Computed values

1. Sr2SbBr, (001)-cut slab, t_film ≈ 10 Å, surface ∥ parent {100}_cubic, outermost Sb → Bi: HSE06 hybrid DFT ionization potential 4.2 eV
2. K2NiF4-type strontium orthotitanate, (100)-oriented surface, 5.8 Å slab: r²SCAN+SOC ionization potential 4.0 eV